Computed values

ωB97M-V/SMD//B3LYP-D4 run on the second intermediate in the aqueous cleavage of the Si-O bond of Si(OH)2F-OSiH3 (a cluster model of SiO2) by H3PO4, no further explicit waters, etchant at 1 mol/L, associative path; at this point: adduct finished: Si–O(leaving group) Wiberg bond index = 0.30, IAO net charge q(Si) of the central atom = 1.96 e, IAO charge on the leaving O = -0.84 e